formula  system  functional  remark  result
w-aluminium nitride  lithium-boron pair (Li$_\text{Al}$–B$_\text{Al}$), charge -2, atom: B with 4 N at 1.54 to 1.74 Å, part of the defect  PBEsol ΔSCF on r²SCAN geometries  such values missed their lab check, which had only other elements  B 1s XPS chemical shift vs. B on the Al site (q = 0) -1.20 eV
alpha-gallium mononitride  vacancy-iron pair (V$_\text{N}$–Fe$_\text{Ga}$), N↑ − N↓ equivalent to 5 μB at q = +3 and 4 μB at q = +2, higher-lying local minimum at q = +2  HISS  this method missed its lab check  E(+3/+2) - E$_{VBM}$ 0.51 eV; E$_{CBM}$ - E(+3/+2) 3.55 eV